Calculated properties

With r²SCAN+rVV10, we obtain for C3I3N3 [R-3c] (at 3 GPa) a mean atomic volume of 19 Å^3/atom.
With PET-OMat-S (machine-learned potential), we obtain for Ti2MnRh2PdGa2 [P-4m2, no. 115] a bulk modulus of 179 GPa.
With MS1, we obtain for MgTaCo2 [Fm-3m, no. 225] (in the MgZrCo2 lattice) a total magnetic moment per atom of 0.3 μB/atom.
With r²SCAN+D4, we obtain for C2H6N10O2 [P-1, no. 2] (+2% (001) biaxial strain, out-of-plane dimension fixed) a calculated Eg^dir of 3.682 eV.
With LDA, we obtain for Mn3NbFe2 [P4/mmm, no. 123] (remark: doubtful: it relaxed to a cell whose proportions differ from the given one's by over 8%) a mean atomic volume of 12 Å^3/atom.
Calculations on Mg2AsBiO6 [R3, no. 146] (in the Mg2ScBiO6 lattice) with PBEsol yield an elastic Debye temperature θD of 477.4 K.
With PBEsol, we obtain for K2SI3Br3 [Fmm2, no. 42] a calculated Eg^dir of 0.824 eV.
With r2SCAN, we obtain for PdCuSn [P4/nmm] a N(E) within ~0.2 eV of EF of 0.412 states/eV per atom.
With PBEsol, we obtain for RbCuSi2 [P42/mmc] (remark: doubtful: two programs disagree under PBEsol) a mean atomic volume of 38 Å^3/atom.
With PBEsol, we obtain for Ti2MnIr2CoAl2 [P-4m2] a lowest zone-center optical phonon frequency (negative if imaginary) of 125.8 1/cm.
Calculations on HgVS2 [Pmc2_1, no. 26] (ferromagnetic order) with HISS yield a N(E) within ~0.4 eV of EF of 0.129 states/eV per atom, a DOS spin polarization near EF of 57.95 % and a maximum atom-resolved spin moment of 1.473 μB.
Calculations on In6GaP2Sb5 [R3m, no. 160] with MACE-MPA-0 (machine-learned potential) (remark: without LO-TO splitting) yield a highest-frequency Γ mode without LO–TO splitting of 297 1/cm.
Calculations on PSO [I4/mmm, no. 139] with PBEsol yield a mean atomic volume of 13 Å^3/atom.
Calculations on Sc2InGaO6 [R3, no. 146] (under uniaxial strain of -0.75% in the [11-20] direction) with r2SCAN yield a mean atomic volume of 11 Å^3/atom.
Calculations on PdAu2AgIn2 [R3m, no. 160] with r²SCAN+rVV10 (remark: doubtful: it includes the strain energy of another functional's geometry) yield an E_f of -0.1 eV per atom.
With PBEsol, we obtain for VCo [P4/nmm, no. 129] an E_f of -0.1 eV per atom.
With PBEsol, we obtain for Ag3I2ClBr6 [C2/m, no. 12] (remark: doubtful: the gap is so narrow that the bands may be inverted) an effective mass of electrons of 0.23 m_0.
Calculations on C2N2O6S2 [C2/c, no. 15] (6 GPa) with HSE12s (remark: doubtful) yield a hole effective mass mh* harmonically averaged over directions of 4.806 m_0.
With PBEsol, we obtain for InGaS3 [P6_1, no. 169] an effective mass of electrons of 0.21 m_0.
With TPSS, we obtain for BiNiO3 (bismuth nickelate) [R-3c, no. 167] a N(E) within ~0.2 eV of EF of 0.405 states/eV per atom.
With r2SCAN, we obtain for V3Fe2 [P4/mmm, no. 123] (remark: doubtful) a calculated energy gap of 0.0 eV.
Calculations on C2N2S3 [Pnma, no. 62] (2 GPa) with rVV10 yield a calculated energy gap of 2.0 eV.
With G0W0+BSE, we obtain for ZrGeO4 (zirconium germanate) [C2/m, no. 12] an EB of the lowest-lying direct exciton of 0.661 eV, a reflectance at 589 nm of 10.43 % and a real part of the complex refractive index at 589 nm of 1.954.
With WC, we obtain for MgZrPd2 [P4/mmm, no. 123] an E_f of -0.7 eV per atom.